DFT results

DFT-PBEsol predicts that MgNi4Zr (F-43m) (remark: without LO-TO splitting) has a highest-frequency Γ mode without LO–TO splitting of 360 1/cm.
DFT-PBEsol gives Hg3MgSe4 (I-42m) (remark: without LO-TO splitting) a highest-frequency Γ mode without LO–TO splitting of 271 1/cm.
HISS predicts that C2GeSi5 (Pmm2) (+3.6% uniaxial deformation along [100]) (remark: without LO-TO splitting) has a highest-frequency Γ mode without LO–TO splitting of 706 1/cm.
rVV10 predicts that SnGe5P6 (Cm) (at 6 GPa) (remark: without LO-TO splitting) has a highest-frequency Γ mode without LO–TO splitting of 375 1/cm.